Calculated properties

## Hf(OtBu)4 adsorbed on Mo(110), with half a layer of O in threefold hollows (2×1), coverage 0.55 × 10¹⁴ cm⁻², molecular state
rev-vdW-DF2 results
remark: not checked against measurements; at best metastable, as a reacted form is lower in r2SCAN+rVV10
adsorption energy (negative if bound): -1.10 eV

## amorphous In-Ga-Zn oxide (In:Ga:Zn = 2:1:2), O atom (bonded to 1 In and 3 Zn; 3.31 Å from the defect) at an O vacancy (charge +2; the missing O was bonded to 3 In; nearest metals In at 2.2 Å, In at 2.9 Å, In at 3.0 Å, Zn at 3.1 Å and Ga at 3.6 Å)
r2SCAN results
remark: not checked against measurements; a learned potential made the glass; without the cell's charged background, about 0.2 eV higher per unit of positive charge; with the core hole its sign may differ
initial-state O 1s binding-energy shift (relative to its element's mean in the defect-free film): -0.35 eV
initial-state O 1s binding-energy shift (relative to the same atom without the defect): -0.08 eV

## the reaction CH2CHCH* + O* → CH2CHC* + OH* on Ir(111)
rev-vdW-DF2 results
remark: this method missed its lab check
activation barrier from the separately adsorbed reactants: 1.31 eV

## the gas-phase dissociative ionization e⁻ + MoCl5(NHMe2) → MoCl5⁺ + HNMe2 + 2 e⁻
ωB97M-V//ωB97X-D3(BJ) results
remark: not checked against measurements; far from the other functionals
thermochemical threshold energy at 0 K: 10.65 eV